First-principles data

compound; symmetry; method; result
ErS; Fm-3m; DFT-r2SCAN; "mean Bader effective charge QB of Er 1.67 e; mean Bader effective charge QB of S -1.67 e"
Al4Sr3O9; P-1; DFT-r2SCAN; "C24 -7.9 GPa; C25 -11.7 GPa; C26 3.5 GPa; C34 -6.1 GPa; C35 7.6 GPa; C36 -5.8 GPa"
Tl3Lu5; P63/mcm; DFT-r2SCAN; "Vzz(Tl) 38.7 ×10²¹ V/m²; ηQ(Tl) 0.24"
NaIF4; I4/mcm; DFT-r2SCAN; "Vzz(Na) 0.66 ×10²¹ V/m²; ηQ(Na) 0.00; magnitude of e²qQ/h at the Na site 1.66 MHz; max. NQR freq. (Na) 0.831 MHz; Vzz(I) -234 ×10²¹ V/m²; ηQ(I) 0.00"
Sc4NiAl3; P4/mmm; DFT-r2SCAN; bulk modulus B 88 GPa
Ru5NbY2Si2; P4/mbm; DFT-r2SCAN; "Y 4d contribution to N(EF) in states per eV per Y atom 0.20; Nb 4d contribution to N(EF) in states per eV per Nb atom 0.23; Ru 4d contribution to N(EF) in states per eV per Ru atom 0.25; Si 3p contribution to N(EF) in states per eV per Si atom 0.18"
ordered Na0.5Li0.5CuI2; I-42m; r2SCAN+rVV10; V/N 31.4 Å3/atom
Zn3RuY4; P4/mmm; DFT-r2SCAN; "reflectance dip wavelength 460 nm; reflectance R(λ_dip) 44 %"
Al5PtNi4; P4/mmm; DFT-r2SCAN; "electronic density of states N(EF) with SO coupling 0.40 per eV per atom; cohesive energy with SOC 4.86 eV atom⁻¹"
Pb2Te3; C2/c; r2SCAN+rVV10; occupied Te 5p band centre relative to the VBM -2.43 eV
AuPtSr3; P21/c; DFT-r2SCAN; "Pt 5d PDOS per atom integrated over occupied states 9.5; occupied Pt 5d band centre relative to EF -2.78 eV; Au 5d PDOS per atom integrated over occupied states 9.9; occupied Au 5d band centre relative to EF -4.74 eV"
Rb2Ge4O7; P-3m1; DFT-r2SCAN; "computed aV (lowest direct gap) -3.57 eV; bulk modulus of elasticity 48.4 GPa"